DFT results

| crystal | symmetry | system | functional | remark | result |
|---|---|---|---|---|---|
| triniobium aluminide | Pm-3n | freestanding (100) thin film (t = 1.24 nm), 9 atomic layers, both faces Al/Nb-terminated | PBEsol + non-self-consistent spin-orbit coupling on rescaled r2SCAN geometries | functionals differ widely on its moments | N(EF) 1.33 states/(eV atom) |
| rhodium aluminide | Pm-3m | freestanding (111) thin film (t = 0.43 nm), 5 atomic layers, both faces Al-terminated | PBEsol on rescaled r2SCAN geometries | - | N(EF) 0.474 states/(eV atom) |
| moly disilicide | I4/mmm | antisite mixing between the sublattices, long-range order parameter 0.50, where 1 is ordered and 0 random, begun with parallel moments | LDA on PBEsol geometries | run without spin, though such a defect may be magnetic; the lattice partly rebuilt itself on relaxing; a cell changed shape, which a film might not allow; relaxed without spin | N(EF) 0.38 states/(eV atom); E − E_perfect per atom 0.437 eV atom⁻¹ |
| Ru2Al3 | I4/mmm | C atoms randomly occupying interstitial sites, 6.0 per 100 lattice sites | GGA-PBEsol | - | N(EF) 0.30 states/(eV atom) |
| copper | Fm-3m | freestanding (111) thin film (t = 1.24 nm), 6 atomic layers, with 9 Cl atoms/nm² adsorbed in an ordered layer on the top face | RPBE on rescaled r2SCAN geometries | - | density of states at the Fermi energy per conductor atom 0.351 states/(eV atom) |
| rhenium | P63/mmc | free-standing [2-1-10] NW (diameter 0.74 nm), 8 atoms per repeat | RPBE on rescaled r2SCAN geometries | partly reconstructed from the ideal cut | N(EF) 1.23 states/(eV atom) |
| gold dialuminide | Fm-3m | freestanding (100) thin film (t = 0.8 nm), 5 atomic layers, both faces Al-terminated | r²SCAN | - | N(EF) 0.604 states/(eV atom) |
| Pt2Al3 | P-3m1 | freestanding (01-12) thin film (t = 1.48 nm), 21 atomic layers | PBEsol + non-self-consistent spin-orbit coupling on rescaled r2SCAN geometries | - | N(EF) 0.315 states/(eV atom) |
| niobium monophosphide | I41md | freestanding (100) thin film (t = 0.67 nm), 4 atomic layers, with 2.6 O atoms/nm² adsorbed in an ordered layer on the top face | PBEsol on rescaled r2SCAN geometries | functionals differ widely on its moments | density of states at the Fermi energy per conductor atom 0.498 states/(eV atom) |
| niobium monoarsenide | I41md | freestanding (001) thin film (t = 4.12 nm), 28 atomic layers, unlike faces with the top one Nb-terminated | r²SCAN | magnetic here, unlike the bulk, perhaps spuriously | N(EF) 0.152 states/(eV atom) |
| palladium monosilicide | Pnma | free-standing [001] NW (diameter 0.86 nm), 24 atoms per repeat, as Pd12Si12 | PBEsol + non-self-consistent spin-orbit coupling on rescaled r2SCAN geometries | partly reconstructed from the ideal cut | N(EF) 0.325 states/(eV atom) |
| zirconium trialuminide | I4/mmm | freestanding (101) thin film (t = 2 nm), D023 structure, 41 atomic layers, both faces Al-terminated and cut 0.49 Å above the next Al layer | RPBE on rescaled r2SCAN geometries | - | N(EF) 0.472 states/(eV atom) |
| Co | P63/mmc | free-standing 1.19 nm thick (0001) film, 6 atomic layers, with 9.6 O atoms/nm² adsorbed in an ordered layer on the top face | GGA-PBEsol | - | density of states at the Fermi energy per conductor atom 0.952 states/(eV atom) |
| Os | P63/mmc | free-standing 1.08 nm thick (0001) film, 5 atomic layers, with 7.7 O atoms/nm² adsorbed in an ordered layer on the top face | PBEsol + non-self-consistent spin-orbit coupling on rescaled r2SCAN geometries | - | density of states at the Fermi energy per conductor atom 0.806 states/(eV atom) |
| Os2Al3 | I4/mmm | free-standing [110] NW (diameter 1.18 nm), 35 atoms per repeat, as Al21Os14 | RPBE on rescaled r2SCAN geometries | partly reconstructed from the ideal cut; its moments gain little, and may vanish with more k-points | N(EF) 0.475 states/(eV atom) |
| wolfram | Im-3m | random substitution of tungsten by tantalum, 25.0 per 100 lattice sites | LDA on PBEsol geometries | - | N(EF) 0.39 states/(eV atom) |
| trinickel aluminide | Pm-3m | vacancies created by randomly removing Al atoms, 2.9 per 100 lattice sites, or 12% of the Al sites, begun with parallel moments | LDA on PBEsol geometries | any ferromagnetism of this host is weak, and may not be real | N(EF) 1.1 states/(eV atom) |
| ScAl | Pm-3m | free-standing 1.36 nm diameter [110] nanowire, 36 atoms per repeat, as Al18Sc18 | RPBE on rescaled r2SCAN geometries | functionals differ widely on its moments | N(EF) 0.657 states/(eV atom) |
| Al | Fm-3m | randomly placed Ti atoms on Al sites, 5.8 per 100 lattice sites | LDA on PBEsol geometries | - | N(EF) 0.45 states/(eV atom) |
| Ru50Mo50 with an amorphous structure | - | melt-quenched | r2SCAN on PBEsol geometries | a learned potential made the glass | electronic density of states at the Fermi energy 0.85 states/(eV atom) |
| PtAl | P213 | freestanding (100) thin film (t = 0.73 nm), 6 atomic layers, both faces Al/Pt-terminated and cut 0.92 Å above the next Al/Pt layer, with 4.2 O atoms/nm² adsorbed in an ordered layer on the top face | PBEsol + non-self-consistent spin-orbit coupling on rescaled r2SCAN geometries | - | density of states at the Fermi energy per conductor atom 0.400 states/(eV atom) |
| elemental tantalum | Im-3m | random substitution of tantalum by titanium, 12.0 per 100 lattice sites | GGA-PBEsol | - | N(EF) 1.4 states/(eV atom) |
| scandium trialuminide | Pm-3m | random substitution of aluminum by silver, 5.8 per 100 lattice sites, or 8% of the Al sites | LDA on PBEsol geometries | - | N(EF) 0.33 states/(eV atom) |
| Al3Ir | P63/mmc | free-standing 0.46 nm thick (10-10) film, 4 atomic layers, both faces Al-terminated | r²SCAN | partly reconstructed from the ideal cut | N(EF) 0.412 states/(eV atom) |
| metallic rhodium | Fm-3m | free-standing [110] NW (diameter 1.67 nm), 43 atoms per repeat | PBEsol on rescaled r2SCAN geometries | functionals differ widely on its moments | N(EF) 1.62 states/(eV atom) |
| osmium monosilicide | Pm-3m | freestanding (110) thin film (t = 1.87 nm), 9 atomic layers | r²SCAN | - | N(EF) 0.283 states/(eV atom) |
| hafnium(III) nitride | Fm-3m | freestanding (100) thin film (t = 1.35 nm), 6 atomic layers | PBEsol + non-self-consistent spin-orbit coupling on rescaled r2SCAN geometries | - | N(EF) 0.235 states/(eV atom) |
| columbium | Im-3m | freestanding (110) thin film (t = 1.17 nm), 5 atomic layers, with 6.4 N atoms/nm² adsorbed in an ordered layer on the top face | RPBE on rescaled r2SCAN geometries | functionals differ widely on its moments | density of states at the Fermi energy per conductor atom 1.32 states/(eV atom) |
| titanium disilicide | Fddd | random substitution of silicon by fluorine, 6.2 per 100 lattice sites, or 9% of the Si sites | r2SCAN on PBEsol geometries | many defects may have changed form on relaxing | N(EF) 0.41 states/(eV atom) |
| tantalum heminitride | P-3m1 | freestanding (01-11) thin film (t = 1.87 nm), 24 atomic layers, both faces Ta-terminated and cut 0.18 Å above the next N layer | PBEsol on rescaled r2SCAN geometries | - | N(EF) 0.594 states/(eV atom) |
| titanium trialuminide | I4/mmm | free-standing [110] NW (diameter 0.94 nm), D022 structure, 24 atoms per repeat, as Al18Ti6 | RPBE on rescaled r2SCAN geometries | - | N(EF) 0.651 states/(eV atom) |